First-principles data

With GGA-PBEsol, we obtain for Mg3ZnSeTe3 (R3m) a calculated band gap of 1.4 eV. Calculations on W6MoRh (Cmmm) with r²SCAN yield a mean atomic volume of 16 Å³ per atom. With r²SCAN, we obtain for Ca7LaZn2 (Amm2) a crystallographic density Dx of 2.609 g/cm^3, a mean nearest-neighbour distance of 3.384 Å, a lattice parameter a of 5.249 Å, a cell parameter along the b axis of 5.281 Å, a c-axis lattice parameter of 25.27 Å and an average bond length from Ca to its 12 closest atoms of 3.734 Å. Calculations on Sr6As3ICl2 (C2/m) with MACE-MPA-0 (machine-learned potential) yield a polycrystalline shear modulus in the Voigt-Reuss-Hill approximation of 16.56 GPa, a Hill-averaged Young's modulus of 41.74 GPa, a highest phonon frequency at q = 0 for the cell used in the calculation of 170.1 cm-1, a formation energy referenced to the R-3m phases of Sr2AsCl and Sr2AsI of 9.993 meV per atom, a VRH Poisson's ratio of 0.260 and a longitudinal wave speed cL in a polycrystal of 3.625 km/s.